Simulation summary

Compound  Space group  System  Theory  Average isomer shift relative to Ru metal [mm/s]
Bi3CmRu4O14  R-3m  99Ru Mössbauer spectrum  r²SCAN  -0.31